{"formula": "Ti5AgSn3", "sg": "P63/mcm", "case": "(0001) surface", "xc": "r2SCAN+rVV10", "work function [eV]": 3.77}
{"formula": "YNb2O5N", "sg": "Pnma", "case": "(0 1 0) slab", "xc": "r2SCAN meta-GGA", "surface energy [J/m²]": 1.10}
{"formula": "TaRu7", "sg": "P-6m2", "xc": "GGA-PBEsol", "volume [Å³ per atom]": 13.8}
{"formula": "SbS", "sg": "P2_1/c", "case": "(1 2 0) slab", "xc": "r2SCAN+rVV10", "surface energy [J/m²]": 0.21}